First-principles data

- La₅In₄Ga in #123: r²SCAN 400–700 nm absorption cross section per volume of a sphere in water in the small-particle limit 18 μm²/μm³, 700–1350 nm absorption cross section per volume of a sphere in water in the small-particle limit 4.0 μm²/μm³
- Rh₅In₇ in #107: r²SCAN 400–700 nm absorption cross section per volume of a sphere in water in the small-particle limit 22 μm²/μm³, 700–1350 nm absorption cross section per volume of a sphere in water in the small-particle limit 5.1 μm²/μm³